First-principles data

We ran r2SCAN on the (110) NiFe2Se4 surface (C2/m) (9.9 Å thick film) (remark: doubtful) and found that its magnetization M is 0.78 μB/atom. We ran r2SCAN on a W atom occupying a Zr lattice site in ZrRhZnIn (F-43m) (1 of 8 replaced) and found that its substitution energy is 2.44 eV. We ran r²SCAN+D3(BJ) on Ag2Zn4AlGaSe8 (Amm2) and found that its hole eff. mass (directional harmonic avg.) is 0.345 m0. When a two-dimensional (2D) nanosheet of Sb4S2SeTe3 (Cm) (3-layer) is calculated with vdW-DF-C09 (remark: doubtful), the work function is 6.00 eV. In experiments on bulk GeO2 (rutile, P42/mnm), the band gap is 4.68 eV. We ran HISS on the (101) cristobalite-type germanium dioxide surface (P41212) (12.3 Å thick film) and found that its theoretical bandgap energy is 6.15 eV. When WIr2Al8 (Immm) is calculated with HSEsol+SOC, the density of states within about 0.4 eV of the Fermi energy is 0.203 states/eV per atom. When ZnCu2Ag12 (Immm) is calculated with PBEsol, the density of states within about 0.4 eV of the Fermi energy is 0.274 states/eV per atom, the frequency of the highest optical mode at Γ in the computed cell is 182.7 cm⁻¹ and the CuAg4–ZnAg4 mixing energy (Immm endmembers as reference) is -3.575 meV/atom. We ran PET-OMat-S (machine-learned potential) on a Zn atom occupying an Al lattice site in 3R-copper aluminum oxide (1 of 7 replaced) and found that its substitution energy is 4.37 eV. We ran vdW-DF2 on Pd7B3 (P63mc) and found that its density of states within about 0.4 eV of the Fermi energy is 0.377 states/eV per atom. When YScPd4Sn2 (R-3m) is calculated with PBEsol (remark: without LO-TO splitting), the highest-frequency Γ mode without LO–TO splitting is 239 cm⁻¹. We ran HSE06+D3 on a two-dimensional (2D) nanosheet of HfZr2S3Se3 (R3) (2-layer) (remark: doubtful) and found that its electron affinity χ is 5.06 eV. When the (001) Tl2ReCl2Br4 surface (C2/m) (5.9 Å thick film) is calculated with optB88-vdW (remark: not the ground state), the ionisation energy is 5.66 eV. We ran PET-OMat-S (machine-learned potential) on the (010) surface of Ti2V2C3 (C2/m) (7.5 Å film) and found that its surface formation energy is 3.15 J/m^2. When Cu2GeSTe2 (Imm2) is calculated with r2SCAN, the formation energy is -0.18 eV/atom. We ran PBEsol on the (100) surface of CeCuOS (P4/nmm) (5.8 Å film) and found that its nearest-neighbor distance averaged over all atoms is 2.235 Å, its z_max − z_min of the slab's atomic positions is 4.038 Å and its shortest interatomic distance d_min is 2.201 Å. Experimentally, GeS2 (amorphous) has an optical gap of 3.07 eV (298 K, Tauc gap). We ran AM05 on GeS2 (germanium disulfide) (I-42d) and found that its theoretical largest energy gap near the Fermi level is 2.590 eV and its theoretical energy gap between occupied and unoccupied states is 2.590 eV.